Within HSE06-D3(BJ)//r2SCAN+rVV10, the reaction Hf(OtBu)4 → Hf(OtBu)3* + OtBu* (Hf(OtBu)4 = tetrakis(tert-butoxo)hafnium) on amorphous HfO2 with no terminating surface groups (1.19 nm² supercell) (remark: r2SCAN+rVV10 missed its lab check on barriers; crowded by its periodic images; one patch of a glass that a learned potential made) is found to have an activation barrier relative to the adsorbed state of 0.47 eV and a saddle-point energy relative to the isolated reactants of -3.42 eV.

The reaction Mo(NMe2)4 → Mo(NMe2)3* + NMe2* (Mo(NMe2)4 = tetrakis(dimethylamido)molybdenum) at a full inhibitor layer of butanethiol (bound by BuSH → C4H9S* + ½ H2; 6.1 per nm²), less one molecule per cell, on clean tungsten (110) surface (A = 1.48 nm², P = 10 Pa) was studied in transition-state theory on optB88-vdW//r2SCAN+rVV10 (remark: not checked against measurements; from a constrained structure, not a true saddle; its electronic state is in doubt; the final products' energy is unknown; the reference layer relaxed to a lower form; with estimated vibrations), where its log₁₀ of the net reaction rate per surface site (s⁻¹) at 150 °C, side reactions ignored equals -79.4, its log₁₀ of the net reaction rate per surface site (s⁻¹) at 250 °C, side reactions ignored equals -65.4 and its log₁₀ of the net reaction rate per surface site (s⁻¹) at 350 °C, side reactions ignored equals -55.9.